{"formula": "IrO2", "sg": "P42/mnm", "case": "S trapped at a vacancy of Ir", "xc": "r²SCAN", "remark": "not checked against measurements", "log₁₀ c_v for 50% S trapping at 100 °C (c_v in vacancies per host atom)": -71.9, "log₁₀ c_v for 50% S trapping at 400 °C (c_v in vacancies per host atom)": -40.2, "log₁₀ c_v for 50% S trapping at 800 °C (c_v in vacancies per host atom)": -25.5}
{"formula": "isolated slab with 6 metal-atom layers built from bulk ferroelectric Pca21 ZrO2 in the (001) orientation", "case": "polar c axis, 1×2 supercell, 2 OH⁻ adsorbed on the positive surface and as many H⁺ on the negative, 2 Sc substituting for Zr and 1 O vacancy, all per 53 Å² cell, dopants in the central layers", "xc": "LDA on r2SCAN+rVV10 geometries", "remark": "not checked against measurements; the doped film is only metastable; includes a lasting rearrangement of the host; includes a rearrangement of a face", "Sc doping energy relative to bixbyite Sc2O3 as reactant and monoclinic ZrO2 as product [eV per Sc]": 0.222}
{"formula": "cassiterite (SnO2)", "case": "Zn–Nb complex (Zn_Sn–Nb_Sn), charge 0, spin 1/2, about Cs symmetry, nucleus: Nb with 6 O at 1.84 to 2.10 Å, part of the defect, 4.91 Å from the atom with the most spin", "xc": "r2SCAN on HSE06 geometries", "net spin within the atom's Voronoi cell [electrons]": 0.000}
{"formula": "reaction Al(CH3CH(CH2)CH3)2* + Ni(tmeda)Cl2* → Al(CH3CH(CH2)CH3)2Cl* + Ni(tmeda)Cl* on Al-terminated Ni2Al3(10-11)", "case": "tmeda: tetramethylethylenediamine", "xc": "harmonic transition-state theory on optB88-vdW//rev-vdW-DF2", "remark": "the same calculation in rev-vdW-DF2 missed its lab check on barriers; only an estimate, as no saddle converged", "log10(k_f/s⁻¹) at 200 °C, per site at unit coverages": 0.2, "log10(k_f/s⁻¹) at 300 °C, per site at unit coverages": 2.1, "log10(k_f/s⁻¹) at 400 °C, per site at unit coverages": 3.4, "300 °C reverse rate constant per site at unit coverages, log10(k/s⁻¹)": -2.4}
{"formula": "Ta2AlC", "sg": "P63/mmc, No. 194", "case": "vanadium interstitial", "xc": "PBEsol on r2SCAN geometries", "remark": "not checked against measurements", "solution energy of V relative to bulk V [eV]": 2.57}
{"formula": "a-InGaZnO (In:Ga:Zn = 3:1:1)", "case": "O atom (neighbours Zn at 1.93 Å (which has 4 O), In at 2.10 Å (5 O), In at 2.18 Å (6 O), In at 2.22 Å (6 O)), undefected host, quenched structure no. 5, broadening width 1 eV, energies corrected to reproduce the experimental peak in ZnO", "xc": "r2SCAN with a full core hole", "remark": "such values missed their lab check; a learned potential made the glass", "O K-edge onset energy (σ = 0.25 Mb) [eV]": 532.06, "centroid energy of the O K-edge absorption spectrum between 528 and 548 eV [eV]": 538.40, "position of the 1st of 3 absorption peaks at the O K edge [eV]": 534.0, "O K-edge absorption peak energy (2nd of 3 peaks) [eV]": 536.6, "photon energy at the 3rd of 3 O K-edge absorption maxima [eV]": 538.1}
{"formula": "C_O near the interface of an a-SiO2 layer on a-InGaZnO4 (model #2)", "case": "3.4 angstroms inside the InGaZnO4 (amorphous) from interface 2", "xc": "HISS", "remark": "one site in one model; one charge is only metastable; the glass itself may hold the carrier; includes a wider rearrangement of the stack; its depth differs with its charge; the same calculation in HSE06 missed its lab check", "trap energy E_T − E_V for the +4/+3 transition, with respect to the a-InGaZnO4 valence band [eV]": 4.46}
{"formula": "N at the O site near the Al0.25Ga0.75N(0001) interface with Al2O3 on top", "case": "depth 4.5 Å in a-Al2O3 from interface 2 with the N face (000-1) of Al0.25Ga0.75N, site with 3 Al neighbours", "xc": "HSE06", "remark": "one site in one model; this method missed its lab check", "trap energy E_T − E_V for the 0/-1 transition, with respect to the a-Al2O3 valence band [eV]": 2.55, "E_c − E(0/-1), amorphous Al2O3 [eV]": 2.88}
{"formula": "the reactant complex of the gas-phase ligand exchange TaI5 + SiH(CH3)3 → TaHI4 + SiI(CH3)3", "case": "singlet", "xc": "ωB97X-D3(BJ)", "entropy minus the summed entropies of the isolated reactants, all at 1 bar and 298 K [J/(mol K)]": -161.1, "total Hirshfeld charge of the reactant 1 fragment [e]": -0.10}
{"formula": "CuAu-type In0.5Ga0.5As", "case": "vacancy–Te complex (V_As–Te_As), In and Ga in alternate (001) planes (the real alloy is mostly random), charge 0, atom: Te with 2 Ga at 2.70 Å and 2 In at 2.81 to 3.43 Å, part of the defect", "xc": "r²SCAN", "net Bader charge on Te in the ground state [e]": -0.51}
{"formula": "Ru(EtCp)2 adsorbed on Al/Ru-terminated RuAl(110)", "xc": "detailed balance with unit sticking on r2SCAN+rVV10//rev-vdW-DF2", "remark": "the same calculation in rev-vdW-DF2 missed its lab check on binding energies; the slab's lower magnetic state isn't used", "log10 of the thermal desorption rate constant k_des in s⁻¹ at 200 °C": 1.9, "log10 of the thermal desorption rate constant k_des in s⁻¹ at 300 °C": 4.7, "log10 of the thermal desorption rate constant k_des in s⁻¹ at 400 °C": 6.6}
{"formula": "CoSi2", "sg": "Fm-3m, No. 225", "case": "F interstitial (F_i), most stable site, F next to 2 Si, host Co displaced off the lattice sites", "xc": "r²SCAN", "smallest ħω of the three localized F modes in a rigid host lattice [meV]": 26, "F LVM energy (middle of 3 modes, fixed host) [meV]": 26, "vibrational quantum hν of F in a rigid host (stiffest of three modes) [meV]": 38}